Calculated properties

At the HSE06 level, KLi2SbS4 in I-42m, tetragonal shows a calculated direct gap E_g^dir of 3.29 eV, a calculated SOC-corrected band gap of 3.29 eV and a calculated lowest direct energy gap with spin–orbit effects of 3.29 eV.
According to r2SCAN+U, lead cerium chromium oxide (Pb2CeCrO6) in P21/c, monoclinic has an on-site magnetic moment m_Ce of 0.03 μB and an on-site magnetic moment m_Cr of 1.72 μB.
At the r2SCAN level, VPd12Te3 in P4/mmm shows an average partial charge on vanadium by Bader partitioning of 1.30 e, an average partial charge on palladium by Bader partitioning of -0.18 e and an average partial charge on tellurium by Bader partitioning of 0.27 e.
At the r2SCAN level, Bi2InO4F in C2/m, monoclinic (remark: elastically unstable) shows an elastic tensor component C11 of 142 GPa, an elastic tensor component C12 of 61.9 GPa, an elastic tensor component C13 of 67.8 GPa, an elastic tensor component C22 of 231 GPa, an elastic tensor component C23 of 75.5 GPa and an elastic tensor component C33 of 178 GPa.
According to r2SCAN, Al2(HPO3)3·4H2O in P21, monoclinic has an elastic tensor component C46 of 6.1 GPa.
At the r2SCAN level, the Mg-Pd-Ag compound Mg5Pd4Ag in P4/mmm, tetragonal shows a g(E_F) of 0.34 per eV per atom.
At the r2SCAN+U+rVV10 level, PbFe2Cl6 in C2/c shows an energy above the convex hull of 102 meV/atom, a ρ of 3.73 g/cm^3 and a ΔH_f (incl. SOC) of -1.137 eV per atom.
According to r2SCAN, Mg4Pt15Zn in P4/mmm has an ε_2 at 3 eV excluding the intraband (Drude) term of 12 and an ε_2 at 5 eV excluding the intraband (Drude) term of 5.2.